Task: estimate the DFT (r2SCAN) result for NaInO2 (R-3m).
Answer: net spin moment 0.00 μB/atom